First-principles data

formula; symmetry; case; theory; remark; result
Ca; No. 229; r2SCAN structure; HSE06 + Boltzmann transport with a constant relaxation time; "the same calculation in r2SCAN missed its lab check on Hall coefficients for a constant mean free path; the lattice has imaginary phonons at 295 K in one or more functionals"; ordinary Hall coefficient R0 in the weak-field limit at 295 K (negative for electron-like carriers) -1.34 ×10⁻¹⁰ m³/C
SrPd3O4; Pm-3n; r2SCAN structure; r²SCAN with spin–orbit coupling + Boltzmann transport with a constant relaxation time; "the same calculation in r2SCAN missed its lab check on Hall coefficients for a constant mean free path; it has a gap, or nearly one, in some functional, so may be no metal"; ordinary Hall coefficient R0 in the weak-field limit at 295 K (negative for electron-like carriers) -9.12 ×10⁻¹⁰ m³/C
Ir3LaB2; No. 191; r2SCAN structure; LAK + Boltzmann transport with a constant relaxation time; "the same calculation in r2SCAN missed its lab check on Hall coefficients for a constant mean free path; so anisotropic that a polycrystal's value can lie far from the mean"; "ordinary RH at 295 K (H ∥ a, low-field limit, negative if electron-like) 5.41 ×10⁻¹⁰ m³/C; ordinary Hall resistivity per unit field ρH/B at 295 K for weak B along c (negative for electron-like conduction) 3.85 ×10⁻¹⁰ m³/C; orientationally averaged weak-field ordinary Hall coefficient at 295 K 4.89 ×10⁻¹⁰ m³/C"
Au7K4Ge2; No. 166; r2SCAN structure; PBEsol + Boltzmann transport with a constant mean free path; the same calculation in r2SCAN missed its lab check; "ordinary RH at 295 K (H ∥ a, low-field limit, negative if electron-like) -4.07 ×10⁻¹⁰ m³/C; ordinary Hall resistivity per unit field ρH/B at 295 K for weak B along c (negative for electron-like conduction) -21.4 ×10⁻¹⁰ m³/C; orientationally averaged weak-field ordinary Hall coefficient at 295 K -9.84 ×10⁻¹⁰ m³/C"
CoPdP; P4/nmm; r2SCAN structure; PBEsol + Boltzmann transport with a constant relaxation time; "the same calculation in r2SCAN missed its lab check on Hall coefficients for a constant mean free path; the mean Hall coefficient's sign depends on the scattering that is assumed"; "ordinary RH at 295 K (H ∥ a, low-field limit, negative if electron-like) 7.12 ×10⁻¹⁰ m³/C; ordinary Hall resistivity per unit field ρH/B at 295 K for weak B along c (negative for electron-like conduction) -1.42 ×10⁻¹⁰ m³/C; orientationally averaged weak-field ordinary Hall coefficient at 295 K 4.27 ×10⁻¹⁰ m³/C"
TiS; No. 187; -; PBEsol + Boltzmann transport with electron-phonon scattering; the same calculation in r2SCAN missed its lab check on Hall coefficients for a constant mean free path; "ordinary RH at 295 K (H ∥ a, low-field limit, negative if electron-like) 90.6 ×10⁻¹⁰ m³/C; ordinary Hall resistivity per unit field ρH/B at 295 K for weak B along c (negative for electron-like conduction) 44.6 ×10⁻¹⁰ m³/C; orientationally averaged weak-field ordinary Hall coefficient at 295 K 75.3 ×10⁻¹⁰ m³/C; phonon-limited μH at 295 K (from directional averages) 280 cm²/(V s)"
RhLaSi; No. 198; r2SCAN structure; PBEsol + Boltzmann transport with a constant mean free path; the same calculation in r2SCAN missed its lab check; ordinary Hall coefficient R0 in the weak-field limit at 295 K (negative for electron-like carriers) 10.7 ×10⁻¹⁰ m³/C
AlB2-type HfB2; No. 191; r2SCAN structure; r²SCAN + Boltzmann transport with a constant mean free path; this method missed its lab check; "ordinary RH at 295 K (H ∥ a, low-field limit, negative if electron-like) -17.0 ×10⁻¹⁰ m³/C; ordinary Hall resistivity per unit field ρH/B at 295 K for weak B along c (negative for electron-like conduction) -10.1 ×10⁻¹⁰ m³/C; orientationally averaged weak-field ordinary Hall coefficient at 295 K -14.7 ×10⁻¹⁰ m³/C"
BaSb3; No. 12; r2SCAN structure, axes c < b < a; r²SCAN + Boltzmann transport with a constant relaxation time; "this method missed its lab check on Hall coefficients for a constant mean free path; without dispersion, so weakly bound layers or chains may lie too far apart; the mean Hall coefficient's sign depends on the scattering that is assumed; so anisotropic that a polycrystal's value can lie far from the mean"; orientationally averaged weak-field ordinary Hall coefficient at 295 K 7.83 ×10⁻¹⁰ m³/C
Ta3Bi2S6; No. 193; r2SCAN structure; LAK + Boltzmann transport with a constant relaxation time; the same calculation in r2SCAN missed its lab check on Hall coefficients for a constant mean free path; "ordinary RH at 295 K (H ∥ a, low-field limit, negative if electron-like) 10.8 ×10⁻¹⁰ m³/C; ordinary Hall resistivity per unit field ρH/B at 295 K for weak B along c (negative for electron-like conduction) 47.0 ×10⁻¹⁰ m³/C; orientationally averaged weak-field ordinary Hall coefficient at 295 K 22.9 ×10⁻¹⁰ m³/C"
PdLaSb2; No. 129; r2SCAN structure; LAK + Boltzmann transport with a constant relaxation time; "the same calculation in r2SCAN missed its lab check on Hall coefficients for a constant mean free path; without dispersion, so weakly bound layers or chains may lie too far apart; the mean Hall coefficient's sign depends on the scattering that is assumed; so anisotropic that a polycrystal's value can lie far from the mean"; "ordinary RH at 295 K (H ∥ a, low-field limit, negative if electron-like) -0.128 ×10⁻¹⁰ m³/C; ordinary Hall resistivity per unit field ρH/B at 295 K for weak B along c (negative for electron-like conduction) 0.255 ×10⁻¹⁰ m³/C; orientationally averaged weak-field ordinary Hall coefficient at 295 K 0.000 ×10⁻¹⁰ m³/C"
Ni3Ca2Ge2; No. 51; r2SCAN structure, axes b < c < a; LAK + Boltzmann transport with a constant relaxation time; "the same calculation in r2SCAN missed its lab check on Hall coefficients for a constant mean free path; so anisotropic that a polycrystal's value can lie far from the mean"; "ordinary RH at 295 K (H ∥ a, low-field limit, negative if electron-like) -1.53 ×10⁻¹⁰ m³/C; ordinary RH at 295 K (H ∥ b, low-field limit, negative if electron-like) 3.53 ×10⁻¹⁰ m³/C; ordinary Hall resistivity per unit field ρH/B at 295 K for weak B along c (negative for electron-like conduction) 3.98 ×10⁻¹⁰ m³/C; orientationally averaged weak-field ordinary Hall coefficient at 295 K 2.00 ×10⁻¹⁰ m³/C"
InY3C; No. 221; r2SCAN structure; PBEsol + Boltzmann transport with a constant relaxation time; "the same calculation in r2SCAN missed its lab check on Hall coefficients for a constant mean free path; its Fermi surface is small, so slight doping could change this greatly"; ordinary Hall coefficient R0 in the weak-field limit at 295 K (negative for electron-like carriers) -443 ×10⁻¹⁰ m³/C
A15 PtNb3; No. 223; r2SCAN structure; LAK + Boltzmann transport with a constant mean free path; "the same calculation in r2SCAN missed its lab check; the lattice has imaginary phonons at 295 K in one or more functionals; the mean Hall coefficient's sign depends on the scattering that is assumed"; ordinary Hall coefficient R0 in the weak-field limit at 295 K (negative for electron-like carriers) -1.18 ×10⁻¹⁰ m³/C
Al3Zr4; No. 191; r2SCAN structure; r²SCAN with spin–orbit coupling + Boltzmann transport with a constant mean free path; "the same calculation in r2SCAN missed its lab check; may not be converged"; "ordinary RH at 295 K (H ∥ a, low-field limit, negative if electron-like) 1.24 ×10⁻¹⁰ m³/C; ordinary Hall resistivity per unit field ρH/B at 295 K for weak B along c (negative for electron-like conduction) 6.82 ×10⁻¹⁰ m³/C; orientationally averaged weak-field ordinary Hall coefficient at 295 K 3.10 ×10⁻¹⁰ m³/C"
CaRh2Si2; I4/mmm; r2SCAN structure; HSE06 + Boltzmann transport with a constant relaxation time; "the same calculation in r2SCAN missed its lab check on Hall coefficients for a constant mean free path; the mean Hall coefficient's sign depends on the scattering that is assumed"; "ordinary RH at 295 K (H ∥ a, low-field limit, negative if electron-like) 3.17 ×10⁻¹⁰ m³/C; ordinary Hall resistivity per unit field ρH/B at 295 K for weak B along c (negative for electron-like conduction) -0.470 ×10⁻¹⁰ m³/C; orientationally averaged weak-field ordinary Hall coefficient at 295 K 1.95 ×10⁻¹⁰ m³/C"
TlMg2Li; No. 225; r2SCAN structure; r²SCAN with spin–orbit coupling + Boltzmann transport with a constant mean free path; "the same calculation in r2SCAN missed its lab check; the lattice has imaginary phonons at 295 K in one or more functionals"; ordinary Hall coefficient R0 in the weak-field limit at 295 K (negative for electron-like carriers) -2.75 ×10⁻¹⁰ m³/C
Zr3Au2Al; Fd-3m; r2SCAN structure; LAK + Boltzmann transport with a constant mean free path; the same calculation in r2SCAN missed its lab check; ordinary Hall coefficient R0 in the weak-field limit at 295 K (negative for electron-like carriers) 5.81 ×10⁻¹⁰ m³/C
ZrKS2; No. 166; r2SCAN structure; LAK + Boltzmann transport with a constant mean free path; "the same calculation in r2SCAN missed its lab check; the lattice has imaginary phonons at 295 K in one or more functionals; so anisotropic that a polycrystal's value can lie far from the mean"; "ordinary RH at 295 K (H ∥ a, low-field limit, negative if electron-like) -3.31 ×10⁻¹⁰ m³/C; ordinary Hall resistivity per unit field ρH/B at 295 K for weak B along c (negative for electron-like conduction) -4.33 ×10⁻¹⁰ m³/C; orientationally averaged weak-field ordinary Hall coefficient at 295 K -3.65 ×10⁻¹⁰ m³/C"
B2 AlOs; -; r2SCAN structure; LAK + Boltzmann transport with a constant mean free path; the same calculation in r2SCAN missed its lab check; ordinary Hall coefficient R0 in the weak-field limit at 295 K (negative for electron-like carriers) 1.34 ×10⁻¹⁰ m³/C
SnZnBa; No. 194; r2SCAN structure; HSE06 + Boltzmann transport with a constant relaxation time; "the same calculation in r2SCAN missed its lab check on Hall coefficients for a constant mean free path; the mean Hall coefficient's sign depends on the scattering that is assumed; so anisotropic that a polycrystal's value can lie far from the mean"; "ordinary RH at 295 K (H ∥ a, low-field limit, negative if electron-like) 78.0 ×10⁻¹⁰ m³/C; ordinary Hall resistivity per unit field ρH/B at 295 K for weak B along c (negative for electron-like conduction) 271 ×10⁻¹⁰ m³/C; orientationally averaged weak-field ordinary Hall coefficient at 295 K 142 ×10⁻¹⁰ m³/C"
Sn5Ba; No. 191; r2SCAN structure; r²SCAN with spin–orbit coupling + Boltzmann transport with a constant mean free path; "the same calculation in r2SCAN missed its lab check; so anisotropic that a polycrystal's value can lie far from the mean"; "ordinary RH at 295 K (H ∥ a, low-field limit, negative if electron-like) 3.17 ×10⁻¹⁰ m³/C; ordinary Hall resistivity per unit field ρH/B at 295 K for weak B along c (negative for electron-like conduction) 0.101 ×10⁻¹⁰ m³/C; orientationally averaged weak-field ordinary Hall coefficient at 295 K 2.14 ×10⁻¹⁰ m³/C"
TlBi2; P6/mmm; r2SCAN structure; HSE06 + Boltzmann transport with a constant mean free path; "the same calculation in r2SCAN missed its lab check; without dispersion, so weakly bound layers or chains may lie too far apart; the lattice has imaginary phonons at 295 K in one or more functionals; a component's sign depends on the scattering that is assumed"; "ordinary RH at 295 K (H ∥ a, low-field limit, negative if electron-like) -0.830 ×10⁻¹⁰ m³/C; ordinary Hall resistivity per unit field ρH/B at 295 K for weak B along c (negative for electron-like conduction) -3.83 ×10⁻¹⁰ m³/C; orientationally averaged weak-field ordinary Hall coefficient at 295 K -1.83 ×10⁻¹⁰ m³/C"
Rh5Y; No. 191; r2SCAN structure; r²SCAN + Boltzmann transport with a constant relaxation time; this method missed its lab check on Hall coefficients for a constant mean free path; "ordinary RH at 295 K (H ∥ a, low-field limit, negative if electron-like) 0.790 ×10⁻¹⁰ m³/C; ordinary Hall resistivity per unit field ρH/B at 295 K for weak B along c (negative for electron-like conduction) 0.709 ×10⁻¹⁰ m³/C; orientationally averaged weak-field ordinary Hall coefficient at 295 K 0.763 ×10⁻¹⁰ m³/C"
Sc4Rh7Ge6; Im-3m; r2SCAN structure; r²SCAN + Boltzmann transport with a constant mean free path; this method missed its lab check; ordinary Hall coefficient R0 in the weak-field limit at 295 K (negative for electron-like carriers) 4.76 ×10⁻¹⁰ m³/C
Ga2PdLi; No. 225; -; r²SCAN + Boltzmann transport with electron-phonon scattering; this method missed its lab check on Hall coefficients for a constant mean free path; "ordinary Hall coefficient R0 in the weak-field limit at 295 K (negative for electron-like carriers) 1.05 ×10⁻¹⁰ m³/C; μ_Hall (T = 295 K, e-ph scattering only) 9.9 cm²/(V s)"
NaTl; P63/mmc; r2SCAN structure; LAK + Boltzmann transport with a constant mean free path; "the same calculation in r2SCAN missed its lab check; so anisotropic that a polycrystal's value can lie far from the mean"; "ordinary RH at 295 K (H ∥ a, low-field limit, negative if electron-like) -94.9 ×10⁻¹⁰ m³/C; ordinary Hall resistivity per unit field ρH/B at 295 K for weak B along c (negative for electron-like conduction) -18.6 ×10⁻¹⁰ m³/C; orientationally averaged weak-field ordinary Hall coefficient at 295 K -69.4 ×10⁻¹⁰ m³/C"
MgZn2-type Re2Sc; -; r2SCAN structure; PBEsol + Boltzmann transport with a constant mean free path; "the same calculation in r2SCAN missed its lab check; the mean Hall coefficient's sign depends on the scattering that is assumed"; "ordinary RH at 295 K (H ∥ a, low-field limit, negative if electron-like) -1.40 ×10⁻¹⁰ m³/C; ordinary Hall resistivity per unit field ρH/B at 295 K for weak B along c (negative for electron-like conduction) 0.857 ×10⁻¹⁰ m³/C; orientationally averaged weak-field ordinary Hall coefficient at 295 K -0.649 ×10⁻¹⁰ m³/C"
C15 LaOs2; Fd-3m; r2SCAN structure; HSE06 + Boltzmann transport with a constant mean free path; the same calculation in r2SCAN missed its lab check; ordinary Hall coefficient R0 in the weak-field limit at 295 K (negative for electron-like carriers) 2.22 ×10⁻¹⁰ m³/C
Heusler Zn2AuCu; -; r2SCAN structure; r²SCAN + Boltzmann transport with a constant mean free path; "this method missed its lab check; the lattice has imaginary phonons at 295 K in one or more functionals"; ordinary Hall coefficient R0 in the weak-field limit at 295 K (negative for electron-like carriers) 0.498 ×10⁻¹⁰ m³/C
LiSr2Ge3; Pnnm; r2SCAN structure, axes c < a < b; PBEsol + Boltzmann transport with a constant relaxation time; "the same calculation in r2SCAN missed its lab check on Hall coefficients for a constant mean free path; so anisotropic that a polycrystal's value can lie far from the mean; numerically unsure, as it hardly conducts in one direction"; "ordinary RH at 295 K (H ∥ a, low-field limit, negative if electron-like) 8.28 ×10⁻¹⁰ m³/C; ordinary RH at 295 K (H ∥ b, low-field limit, negative if electron-like) 16.3 ×10⁻¹⁰ m³/C; ordinary Hall resistivity per unit field ρH/B at 295 K for weak B along c (negative for electron-like conduction) 19.7 ×10⁻¹⁰ m³/C; orientationally averaged weak-field ordinary Hall coefficient at 295 K 14.8 ×10⁻¹⁰ m³/C"
CuScGe; No. 189; r2SCAN structure; r²SCAN + Boltzmann transport with a constant relaxation time; "this method missed its lab check on Hall coefficients for a constant mean free path; the mean Hall coefficient's sign depends on the scattering that is assumed; so anisotropic that a polycrystal's value can lie far from the mean"; "ordinary RH at 295 K (H ∥ a, low-field limit, negative if electron-like) -11.9 ×10⁻¹⁰ m³/C; ordinary Hall resistivity per unit field ρH/B at 295 K for weak B along c (negative for electron-like conduction) 48.9 ×10⁻¹⁰ m³/C; orientationally averaged weak-field ordinary Hall coefficient at 295 K 8.36 ×10⁻¹⁰ m³/C"